DFT results

formula & space group & case & theory & remark & result \\
\hline
2H-WSe2 & P63/mmc & Pt on W's site & r2SCAN+rVV10 with HSE06 band edges & spin-orbit coupling matters here, and is left out; less sure for a partly filled d or f shell & (0/-) level relative to the valence band maximum 0.79 eV; (0/-) level's depth below the conduction band minimum 0.72 eV \\
ferroelectric LiTaO3 & R3c & La on Ta's site & hybrid DFT (HSE06) & less sure for a partly filled d or f shell; the host's gap is unsure & (4+/2+) level relative to the valence band maximum 1.25 eV; (4+/2+) level's depth below the conduction band minimum 4.24 eV; (2+/2-) level relative to the valence band maximum 1.50 eV; (2+/2-) level's depth below the conduction band minimum 3.99 eV \\
diamond (C) & - & pair made of substitutional N and substitutional O, lowest-energy configuration for each charge state & DD-r2SCAN & - & (+/0) level relative to the valence band maximum 2.44 eV; pressure dependence of the (+1/0) level above EV, d(ET − EV)/dP 11 meV/GPa; pressure derivative of the (+1/0) level depth below the conduction-band minimum -6 meV/GPa \\
N on O's site in amorphous InGaZnO4 & - & at an O site originally bonded to Ga at 1.83 Å, Zn at 1.93 Å, Zn at 1.96 Å & DFT (r2SCAN) & a learned potential made the glass; not checked against measurements, and a related check on crystals missed; one site in one model; includes a lasting rearrangement of the glass & (+/-) level relative to the valence band maximum 0.58 eV \\
tetragonal PbTiO3 & P4mm & interstitial Mo & G0W0 from r2SCAN + r2SCAN relaxation energies & a lower state may be missing; less sure for a partly filled d or f shell; an unsure finite-size correction; the host's gap is unsure; not converged with the cell's size; not checked against measurements & (6+/5+) level relative to the valence band maximum 0.90 eV \\
cubic BAs & F-43m & interstitial Al & r2SCAN with HSE06 band edges + a hydrogenic model with r2SCAN's band mass & a lower state may be missing & (+/0) level relative to the valence band maximum 1.78 eV; (+/0) level's depth below the conduction band minimum 0.05 eV \\
adjacent Se vacancies in the same plane of free-standing monolayer 1T-HfSe2 & - & - & hybrid DFT (HSE06) & a shallow level, mostly set by the cell's size; depends on the cell's size; such values missed their lab check & (+/0) level relative to the valence band maximum 1.14 eV; (+/0) level's depth below the conduction band minimum 0.22 eV; ε(+1/0) vs. vacuum -5.00 eV \\
monoclinic HfO2 & P21/c & Al on Hf's site next to N on O's site, in its lowest form at each charge & DD-r2SCAN & not checked against measurements & (3+/2+) level relative to the valence band maximum 1.95 eV; pressure dependence of the (+3/+2) level above EV, d(ET − EV)/dP -11 meV/GPa; pressure derivative of the (+3/+2) level depth below the conduction-band minimum 18 meV/GPa \\
cubic CaF2 & - & Si atom occupying a F lattice site & hybrid DFT (HSE06) & the host's gap may be too narrow & (3+/2+) level relative to the valence band maximum 5.44 eV; (3+/2+) level's depth below the conduction band minimum 4.01 eV; (2+/+) level relative to the valence band maximum 5.82 eV; (2+/+) level's depth below the conduction band minimum 3.62 eV; (-/2-) level relative to the valence band maximum 7.85 eV; (-/2-) level's depth below the conduction band minimum 1.60 eV \\
Si2CN4 & Aea2 & interstitial F & r2SCAN with HSE06 band edges & a lower state may be missing; the guest may have taken a host atom's site; the host's gap may be too narrow & (0/-) level relative to the valence band maximum 1.57 eV; (0/-) level's depth below the conduction band minimum 4.20 eV \\
N_O in amorphous In-Zn oxide (In:Zn = 1:1) & - & site-averaged value & hybrid DFT (HSE06) & a learned potential made the glass; not checked against measurements, and a related check on crystals missed & (+/-) level relative to the valence band maximum 1.49 eV \\
zincite (ZnO) & - & interstitial As & r2SCAN with HSE06 band edges & a lower state may be missing; an unsure finite-size correction; the host's gap may be too narrow & (3+/+) level relative to the valence band maximum 1.80 eV; (3+/+) level's depth below the conduction band minimum 0.75 eV \\
sinoite (Si2N2O) & - & interstitial H, lowest-energy configuration for each charge state & hybrid DFT (HSE06) & not checked against measurements & (+/-) level relative to the valence band maximum 3.80 eV; pressure dependence of the (+1/-1) level above EV, d(ET − EV)/dP 25 meV/GPa; pressure derivative of the (+1/-1) level depth below the conduction-band minimum 32 meV/GPa \\
α-Ga2O3 & - & Hf atom occupying a Ga lattice site & r2SCAN with HSE06 band edges + a hydrogenic model with r2SCAN's band mass & spin-orbit coupling matters here, and is left out; less sure for a partly filled d or f shell; the host's gap may be too narrow; this method missed its lab check & (+/0) level relative to the valence band maximum 4.62 eV; (+/0) level's depth below the conduction band minimum 0.02 eV \\
HfZrO4 & P21 & interstitial Cu, an ordered alloy & G0W0 from r2SCAN + r2SCAN relaxation energies & a lower state may be missing; less sure for a partly filled d or f shell; the carriers may be the host's own; the host's gap may be too narrow; not converged with the cell's size; not checked against measurements & (3+/2+) level relative to the valence band maximum 0.62 eV; (2+/+) level relative to the valence band maximum 2.21 eV; (+/-) level relative to the valence band maximum 4.71 eV \\
zeta-Nb2O5 & - & interstitial Mg & DD-RSH-CAM & a lower state may be missing; this method missed its lab check & (2+/+) level relative to the valence band maximum 4.37 eV; (2+/+) level's depth below the conduction band minimum 0.59 eV \\
3C-SiC & - & pair made of a B atom occupying a Si lattice site and a B atom occupying a Si lattice site, lowest-energy configuration for each charge state & DFT (r2SCAN) & not checked against measurements & (0/-) level relative to the valence band maximum 0.66 eV; pressure dependence of the (0/-1) level above EV, d(ET − EV)/dP -3 meV/GPa; pressure derivative of the (0/-1) level depth below the conduction-band minimum 0 meV/GPa \\
low quartz (SiO2) & - & P atom occupying an O lattice site, net magnetization 1 μB (q = +2), 2 μB (q = +1), metastable geometry for q = +1 & HISS & it has rearranged away from the named sites; this method missed its lab check & (2+/+) level relative to the valence band maximum 2.94 eV; (2+/+) level's depth below the conduction band minimum 6.03 eV \\
bixbyite Dy2O3 & - & La atom occupying a Dy lattice site, at the 8a Wyckoff position with 6 O nearest neighbours, average distance 2.28 Å & r2SCAN with HSE06 band edges & less sure for a partly filled d or f shell; the host's gap may be too narrow & (0/-) level relative to the valence band maximum 5.31 eV; (0/-) level's depth below the conduction band minimum 0.14 eV \\
2H-MoTe2 & - & Ge atom occupying a Te lattice site & DD-RSH-CAM & a lower state may be missing & (0/-) level relative to the valence band maximum 0.89 eV; (0/-) level's depth below the conduction band minimum 0.25 eV \\
Fe on Mo's site in free-standing monolayer 2H-MoSe2 & - & - & r2SCAN+rVV10 & such values missed their lab check & (2+/+) level relative to the valence band maximum -0.53 eV; (2+/+) level's depth below the conduction band minimum 2.10 eV; ε(+2/+1) vs. vacuum -6.11 eV; (+/0) level relative to the valence band maximum 0.27 eV; (+/0) level's depth below the conduction band minimum 1.30 eV; ε(+1/0) vs. vacuum -5.31 eV \\
sphalerite ZnSe & - & Si atom occupying a Se lattice site & hybrid DFT (HSE06) & the host's gap may be too narrow & (-/2-) level relative to the valence band maximum 1.92 eV; (-/2-) level's depth below the conduction band minimum 0.50 eV \\
cubic GaP & - & pair made of a N atom occupying a P lattice site and interstitial H, lowest-energy configuration for each charge state & hybrid DFT (HSE06) & not checked against measurements & (0/-) level relative to the valence band maximum 1.87 eV; pressure dependence of the (0/-1) level above EV, d(ET − EV)/dP -80 meV/GPa; pressure derivative of the (0/-1) level depth below the conduction-band minimum 60 meV/GPa \\
molybdenite (MoS2) & P6_3/mmc & Sn atom occupying a S lattice site & r2SCAN+rVV10 with HSE06 band edges & - & (+/0) level relative to the valence band maximum 0.15 eV; (+/0) level's depth below the conduction band minimum 1.33 eV; (0/-) level relative to the valence band maximum 0.69 eV; (0/-) level's depth below the conduction band minimum 0.79 eV; (-/2-) level relative to the valence band maximum 1.05 eV; (-/2-) level's depth below the conduction band minimum 0.42 eV \\